First-principles data

Within DFT (r2SCAN), PbBAsO5 in P31 (at 300 K) is found to have a frequency below which heat is carried (50%) of 150 cm-1. Au3Nd3Sb4 in I-43d (calculated at 300 K) was studied in r2SCAN+rVV10, where its frequency below which heat is carried (50%) equals 28 cm-1 and its frequency below which heat is carried (90%) equals 67 cm-1. alpha-BiB3O6 in C2 (calculated at 300 K) was studied in DFT (r2SCAN), where its frequency below which heat is carried (50%) equals 56 cm-1 and its frequency below which heat is carried (90%) equals 517 cm-1. PtS2O8 in C2/m (calculated at 600 K) was studied in r2SCAN+rVV10, where its frequency below which heat is carried (50%) equals 72 cm-1. Within DFT (r2SCAN), Na2SO4-V (calculated at 300 K) is found to have a frequency below which heat is carried (50%) of 70 cm-1 and a frequency below which heat is carried (90%) of 168 cm-1. Within DFT (r2SCAN), NbO(PO4) in Pna21 (at 300 K) is found to have a frequency below which heat is carried (50%) of 158 cm-1. teepleite (Na2BO4H4Cl) (calculated at 300 K) was studied in DFT (r2SCAN), where its frequency below which heat is carried (90%) equals 207 cm-1. Within r2SCAN+rVV10, PdSO3 in P21/m (calculated at 300 K) is found to have a frequency below which heat is carried (90%) of 164 cm-1.